Computed values

At the HSE06 hybrid DFT level, LiNbS₃ (space group R3c) ((0001) plane strained biaxially by +1.5%) shows a computed energy band gap of 1.47 eV.

According to HSE06@PBE, wurtzite CdS (at a pressure of 2 GPa) has a computed energy band gap of 2.09 eV. Experimentally, CdS (P63mc) at ambient pressure has a band gap of 2.42 eV (bulk).

According to vdW-DF, AlPt₂ (space group P6₃/mmc) has a computed energy band gap of 0.00 eV.

According to GW (G₀W₀@PBE), 3C-AlN has a computed energy band gap of 4.64 eV. Experiment gives AlN (F-43m) a band gap of 5.4 eV (zincblende, 298 K).

At the DFT-LDA level, MoN₄Nb₂Zr (space group P3̄m1) ((112̄0) plane strained biaxially by -1%) shows a computed energy band gap of 0.00 eV.

According to GW (G₀W₀@LDA), cubic O₃SrZr has a computed energy band gap of 5.09 eV.

At the DFT (PBEsol) level, PdSn (space group Pnma) (+0.5% biaxial strain in the (010) plane) shows a computed energy band gap of 0.00 eV. Measurements on unstrained PdSn (B31, Pnma) find a band gap of 0 eV (a metal, no gap).

According to optB86b-vdW, GeS₄Sb₂ (space group I4̄m2) (at a pressure of 1 GPa) has a computed energy band gap of 0.00 eV.

According to HSE06@PBE, HfO₄Sn (space group Cmmm) (uniaxial strain ∥ [010]: -0.5%) has a computed energy band gap of 3.92 eV.

According to DFT (PBEsol), N₆Nb₃Ta₂Ti (space group P3m1) ((0001) plane strained biaxially by -1.6%) has a computed energy band gap of 0.00 eV.

According to GW (G₀W₀@PBE), LaYO3 (space group P3m1) (+4.5% biaxial strain in the (10-10) plane) has a computed energy band gap of 5.68 eV.

According to HSE06 hybrid DFT, InGaO3 (space group R-3) (-1.6% uniaxial strain along [1-100]) has a computed energy band gap of 3.14 eV. Measurements on unstrained InGaO3 (β-Ga2O3 type, C2/m) find a band gap of 3.3 eV (approximate).